CaSr2F6 (P-3m1) by HSE → calculated bandgap 9.02 eV
ZnIn2SnN4 (Pmn21) by HSE → calculated bandgap 0.99 eV
InHgCuTe3 (C2221) by r²SCAN → compression modulus 46 GPa
MgNi4O9 (P2/c) by r²SCAN → shear modulus 28 GPa, E-modulus 76 GPa
Hf4CN2 (C2/m) by HSE → calculated bandgap 0.00 eV
SnMg7Sb8F40 (P1) by r²SCAN → net magnetic moment μ 0.00 μB per atom
IrLiB (Fddd) by r²SCAN → net magnetic moment μ 0.00 μB per atom
SnHgLi2Te4 (I-42m) by HSE06+D3 → calculated Eg^dir 1.36 eV, calculated E_gap with SO coupling 1.05 eV, density 5.76 g/cm³, energy relative to competing phases 27 meV per atom
BeCd3S4 (I-42m) by the study of doping limits (r²SCAN+rVV10, against HSE06's band edges) → depth of the n-type pinning level below the bottom of the conduction band -0.29 eV, VBM-referenced Fermi energy at the hole-doping limit 0.00 eV
Cu4Bi5S10 (C2/m) by r²SCAN → density 6.43 g/cm³, energy relative to competing phases 7 meV per atom, E_coh per atom 3.34 eV/atom, DOS at the Fermi level 0.38 per eV per atom; vs observed: density = 6.39 g/cm³ (single crystal, X-ray density, X-ray diffraction)
PtGe2Si21O48 (C2) by r²SCAN (remark: the magnetic order is undecided) → net magnetic moment μ 0.03 μB per atom
V2AgLiO4F4 (P2/c) by r²SCAN+rVV10 → E_form -2.59 eV/atom
AuBiO2 (001) (P21/m) by r²SCAN → surface energy γ 0.22 J/m2
MgSi (P21/m) by DFT-LDA → density 2.39 g/cm³, energy relative to competing phases 63 meV per atom, DOS at the Fermi level 0.27 per eV per atom
Ti2Mg2O5Cl2 (I4/mmm) by HSE → calculated bandgap 3.76 eV
Zn4Pt2U (301) (P42/mnm) by r²SCAN → surface energy γ 1.31 J/m2
RhCaAs2 (Cmcm) by r²SCAN → E_form -0.85 eV/atom
HfPtZn (Pnma), (101) surface by GGA-PBEsol → work function φ 4.30 eV
MoTm2O6 (C2/c) by r²SCAN (remark: 4f moments left out) → net magnetic moment μ 0.00 μB per atom
Y2Ru2Si (C2/c) by r²SCAN → E_form -0.62 eV/atom
Al4C2SeS (I-4), Mg-on-Al substitution by the study of a defect (r²SCAN, against HSE06's band edges) → defect formation energy (DFE) with EF at the center of the band gap, under defect-favoring growth conditions 2.61 eV, ΔHf of the defect at EF = E_VBM + Eg/2 on its energetically preferred site, in its most favorable growth limit 2.61 eV
Co4MnVSi2 (R-3m) by r²SCAN → net magnetic moment μ 1.00 μB per atom
BaGa2B2O7 (Cmcm) by r²SCAN+U ΔSCF, scaled to measurement → estimated energy of the first Ce³⁺ 4f–5d absorption band 4.30 eV
Zr2ScSb (P42/mmc) by GGA-PBEsol → shear modulus 43 GPa, E-modulus 112 GPa
Pd2SrLiAs2 (01-11) (P-3m1) by r²SCAN → work function φ 3.44 eV
GaPt6Pr2 (C2/m) by r²SCAN (remark: 4f moments left out) → net magnetic moment μ 0.00 μB per atom
Cd2Sn2SbAs3 (C2), Fe on Sn's site by the study of a defect (r²SCAN+rVV10, against HSE06's band edges) → defect formation energy (DFE) with EF at the center of the band gap, under defect-favoring growth conditions 1.43 eV, ΔHf of the defect at EF = E_VBM + Eg/2 on its energetically preferred site, in its most favorable growth limit 1.43 eV
TiGeO4 (I41md) by the study of doping limits (r²SCAN+rVV10, against HSE06's band edges) → VBM-referenced Fermi energy at the hole-doping limit 1.00 eV, depth of the n-type pinning level below the bottom of the conduction band -0.27 eV
KSbS2 (C2/c) by r²SCAN → hole polaron level depth (ε_pol − E_VBM) 0.41 eV, stabilisation energy of the self-trapped hole relative to the delocalised hole 0.01 eV
CdMgSi2As4 (I-4), Ag-on-Mg substitution by the study of a defect (r²SCAN, against HSE06's band edges) → defect formation energy (DFE) with EF at the center of the band gap, under defect-favoring growth conditions 0.40 eV, ΔHf of the defect at EF = E_VBM + Eg/2 on its energetically preferred site, in its most favorable growth limit 0.40 eV
SnHfO4 (010) (P2/c) by r²SCAN → surface energy γ 1.47 J/m2
zinc-blende InAs (F-43m), (100) surface by r²SCAN+rVV10 → surface energy γ 0.87 J/m2; vs observed: InAs (F-43m): surface energy = 0.43 J/m² (single crystal, (110) face, indentation)